First-principles data

With GGA-PBEsol, we obtain for CuFeBr2I2 (P1) (+2% biaxial strain in the (010) plane) a magnetic moment of 0.00 μB/atom.
With B1WC, we obtain for HgMn2Zn2STe4 (P1) a magnetic moment of 1.00 μB/atom.